Computed values

rhombohedral InGaNAs (11-20) surface in R3m, no. 160, 5.6 Å film
functional: r2SCAN
ionization potential: 4.9 eV

tetragonal LaNiBN (001) surface in P4/nmm, no. 129, 7.4 Å film
functional: PET-OMat-S (machine-learned potential)
surface energy σ: 0.7 J/m2

PdCuSi2Ge2 in R3m, Sb substituting for Si (10-fold site), 1 in 8
functional: PET-MAD-S 1.6 (machine-learned potential)
substitution energy E_sub: 0.3 eV

rhombohedral ordered Cd0.5Hg0.5S0.5Se0.5 in R3m, no. 160, neutral point defect Cd_i, 28-atom cell
functional: PBEsol
maximum host-atom displacement: 1.190 Å

hexagonal BaGaBO3H2 in P63/m, no. 176, point defect Ge_B, 25% Ge
functional: LDA
total magnetic moment per cell: 1 Bohr magnetons
maximum local spin moment: 0.133 Bohr magnetons

monoclinic Pb3SnO4 in Pm, no. 6
functional: PBE+D3(BJ)
calculated energy gap: 1.5 eV

orthorhombic CuAgO in Cmme, no. 67
functional: PBE
E_form: -0.3 eV/atom

trigonal Ba2SrZr3O9 in P-3m1, no. 164
functional: PBE
calculated energy gap: 3.2 eV